r2SCAN shifted to the HSE06 gap gives AgAuF3 in Pmmn a refractive index at 589 nm of 6.39.

r2SCAN+SOC gives Fe1 Ru1 Ta1 Zr1 in P4mm a magnetocrystalline anisotropy coefficient of -0.039 MJ/m³ and a magnetic anisotropy energy (MAE) of -0.015 meV per magnetic atom.

r2SCAN with HSE06 band edges predicts that the Va(O) defect in Hf3 N2 O3 in Cm (site 2a at 0.91 0 0.82) has a transition level ε(1-/2-) measured down from the CBM of 0.36 eV.

r2SCAN+SOC predicts that Pd3 Pt2 Ti3 in Pmmm has an orbital moment μL of Pt for b-axis magnetisation of -0.010 Bohr magnetons.

r2SCAN+rVV10 predicts that LaCeAg2Sb4 in P4mm has a Ce 4f orbital occupancy per atom of 1.2, a barycentre of the filled part of the Ce 4f band referenced to the Fermi energy of -0.35 eV, an Ag 4d orbital occupancy per atom of 9.8, a barycentre of the filled part of the Ag 4d band referenced to the Fermi energy of -4.83 eV, a Sb 5s orbital occupancy per atom of 1.6 and a barycentre of the filled part of the Sb 5s band referenced to the Fermi energy of -9.16 eV.

DFT (r2SCAN) predicts that Al2 Mg1 Mn1 Pt4 in R3̄m has a magnitude of CQ(Mn) of 0.520 MHz and a highest Mn NQR frequency of 0.156 MHz.

r2SCAN with HSE06 band edges predicts that the S(N) defect in N6 Sc5 Y1 in C2/m (site 4i at 0.26 0 0.74, in the growth that favours it most) (remark: further charges may be stable) has a defect formation energy E^f for a mid-gap Fermi level of 0.88 eV.

GW (G₀W₀@r2SCAN) gives 2H-AgCoO2 in P63/mmc a calculated smallest direct gap of 1.84 eV, a bandgap calculated with spin–orbit coupling (SOC) of 1.68 eV and a calculated lowest direct energy gap with spin–orbit effects of 1.83 eV.

r2SCAN+rVV10 with HSE06 band edges gives the orthorhombic BaCu₂Se₂(101)/InSe(0001) [P6₃/mmc] heterointerface a valence band step from the substrate to the film of 1.02 eV and a conduction band step from the substrate to the film of 1.58 eV.

DFT (r2SCAN) predicts that 197Au Mössbauer spectroscopy of Au2 Sc5 Si2 in Cmce has a ΔEQ(Au) of -2.66 mm/s, a principal component of the electric field gradient at the gold site of -24.6 ×10²¹ V/m² and a ηQ(Au) of 0.34.

HSE06+SOC predicts that hole carriers in Mo1 Se2 Te6 W3 in P3m1 has a maximum power factor per unit relaxation time (PF/τ) at 300 K of 3.7 ×10¹⁰ W/(m K² s), a maximum power factor per unit relaxation time (PF/τ) at 600 K of 6.4 ×10¹⁰ W/(m K² s) and a maximum power factor per unit relaxation time (PF/τ) at 900 K of 9.9 ×10¹⁰ W/(m K² s).

DFT (r2SCAN) predicts that Au1 O6 Sb2 in P2₁/c has a principal component of the electric field gradient at the gold site of -16.2 ×10²¹ V/m², a ηQ(Au) of 0.24, a magnitude of CQ(Au) of 214 MHz and a highest Au NQR frequency of 108 MHz.

r2SCAN+rVV10 predicts that orthorhombic NiSi(001)/cubic Y₃Al₅O₁₂(110) has a potential step due to the interface dipole of 1.40 eV.

DFT (r2SCAN) gives Pd2 Sr1 Zn5 in Immm a universal anisotropic index of 0.17.

DFT (r2SCAN) predicts that F1 O4 P1 Ti1 in C2/c has a Ti RMS displacement per axis at 0 K of 0.040 Å, a P RMS displacement per axis at 0 K of 0.040 Å, an O RMS displacement per axis at 0 K of 0.058 Å and a F RMS displacement per axis at 0 K of 0.060 Å.

a dielectric-dependent hybrid+SOC gives the junction between YAl₀.₅Lu₀.₅O₃ and KTaO₃, coherently strained to (001)-oriented PbTiO₃ (remark: the hole barrier from the first layer into the second missed its lab check) a valence band step from the second layer to the first layer of 0.062 eV.

DFT (r2SCAN) predicts that the Hf(Ga)–Va(O) complex in beta-Ga₂O₃ (remark: Hf_Ga–v_O(+2) is lower with its parts further apart) has a metastable transition level ε(2+/1+) measured from the VBM of 0.97 eV.

Experimentally, YMg (Pm-3m) has a C11 of 53.3 GPa and a C12 of 36.4 GPa. vdW-DF-cx gives B2 YMg an effective isotropic Poisson ratio of 0.282, a single-crystal elastic constant C11 of 51.3 GPa, a single-crystal elastic constant C12 of 36.0 GPa and a single-crystal elastic constant C13 of 36.0 GPa.

r2SCAN+rVV10 shifted to the HSE06 gap predicts that C₁₂H₁₀N₂PtS₂ in C2/c has a refractive index at 589 nm of 1.45.

r2SCAN with HSE06 band edges predicts that the Nb(W) defect in monoclinic WO₃ in P2₁/c (site 4e at 0.47 0.53 0.72, in the growth that favours it most) has an E_f(q = +2, EF = E_VBM) of -0.61 eV and an E_f(q = -1, EF = E_VBM) of 2.65 eV.

DFT (r2SCAN) predicts that Co1 Cr1 Mn2 N1 in P4/mmm has a principal component of the electric field gradient at the chromium site of -9.07 ×10²¹ V/m², a ηQ(Cr) of 0.00, a magnitude of CQ(Cr) of 32.9 MHz, a highest Cr NQR frequency of 16.4 MHz, a principal component of the electric field gradient at the manganese site of -6.58 ×10²¹ V/m² and a ηQ(Mn) of 0.11.

DFT (r2SCAN) gives 189Os Mössbauer spectroscopy of Ce1 Os1 P2 in R3̄m an osmium nuclear quadrupole coupling e²Qq of 5.70 mm/s, a principal component of the electric field gradient at the osmium site of 8.01 ×10²¹ V/m² and a ηQ(Os) of 0.00.

r2SCAN+U predicts that Fe3 Ir1 O12 Sr4 in P4/m has a principal component of the electric field gradient at the iridium site of -3.08 ×10²¹ V/m² and a ηQ(Ir) of 0.00.

r2SCAN with HSE06 band edges predicts that W on Nb's site in Nb2O2(Se2O5)(SeO3)2 in Pc (site 2a at 0 0.0 0) has a zero-phonon line for hole capture in charge state -1 of 2.52 eV, a Franck-Condon shift dFC for capture of a hole by a center of charge -1 of 0.66 eV, a mean phonon energy Eph for capture of a hole by the -1 charge state of 79 meV, a photoluminescence peak energy for radiative recombination of a valence-band hole with the defect in charge state -1 of 1.86 eV and an emission FWHM at 300 K for hole capture in charge state -1 of 0.56 eV.

DFT (r2SCAN) predicts that Ba1 Ir1 Sn5 in P4/mmm has a principal component of the electric field gradient at the iridium site of 3.01 ×10²¹ V/m², a ηQ(Ir) of 0.00, a magnitude of CQ(Ir) of 59.4 MHz and a highest Ir NQR frequency of 29.7 MHz.

DFT (r2SCAN) predicts that 193Ir Mössbauer spectroscopy of Ir1 Ni1 Y2 Zn1 in Imm2 has a ΔEQ(Ir) of -4.89 mm/s, a principal component of the electric field gradient at the iridium site of -28.1 ×10²¹ V/m² and a ηQ(Ir) of 0.90.

r2SCAN with HSE06 band edges predicts that the W(La) defect in triclinic La₂W₂O₉ (site 2i at 0.12 0.41 0.27, in the growth that favours it most) has an E_f(q = +3, EF = E_VBM) of -7.43 eV, an E_f(q = +2, EF = E_VBM) of -4.06 eV, an E_f(q = -1, EF = E_VBM) of 7.62 eV, an E_f(q = -2, EF = E_VBM) of 11.61 eV and an E_f(q = -3, EF = E_VBM) of 16.20 eV.

DFT (r2SCAN) gives 197Au Mössbauer spectroscopy of Au6 Ba2 Ga1 Si1 in Fm3̄m a ΔEQ(Au) of -3.36 mm/s, a principal component of the electric field gradient at the gold site of -31.7 ×10²¹ V/m² and a ηQ(Au) of 0.00.

DFT (r2SCAN) gives amorphous Co₆₉Zr₁₆B₁₅ (remark: a learned potential made the glass; the density missed its lab check) a mean coordination by solid-angle shells of 12.055 and a mean bond length by solid-angle shells of 2.545 Å.

DFT (r2SCAN) gives Li4 Pa1 Se8 Y3 in R3̄m a mean Bader atomic volume of lithium of 4.1 Å³, a mean Bader atomic volume of yttrium of 15.2 Å³, a mean Bader atomic volume of protactinium of 21.7 Å³ and a mean Bader atomic volume of selenium of 36.2 Å³.

r2SCAN+SOC gives Fe2 Mn1 V3 in P4/mmm a manganese orbital moment m_orb for S ∥ c of 0.011 Bohr magnetons, an iron orbital moment m_orb for S ∥ c of 0.043 Bohr magnetons, a mL(Mn) with spins along the a direction of 0.011 Bohr magnetons and a mL(Fe) with spins along the a direction of 0.043 Bohr magnetons.

DFT (r2SCAN) predicts that LiCuO in I4/mmm has a polaron effective mass mp* (holes) of 4.4 m₀.